We ran r2SCAN meta-GGA on the bcc-Mo Σ11[1-10](332) STGB with Mn impurities (substitutional (Mo replaced), solute loading 4.3 atoms per nm²) (remark: the functionals differ on the solute's moment) and found that its magnetic moment of the Mn solute is 2.68 μB.